Formula, Space group, Case, Functional, Result
Cr23C6-type Ni23B6, -, "neutral B vacancy (V_B), 29-site supercell", DFT (PBE), average nearest-neighbor outward relaxation at the defect site -0.010 Å; maximum host-atom displacement Δr_max 0.029 Å
(010)-oriented PdNiSi2 surface, Pmn21, film thickness 21.5 Å, DFT (r2SCAN), DOS within ~0.2 eV of E_F 0.331 states/eV per atom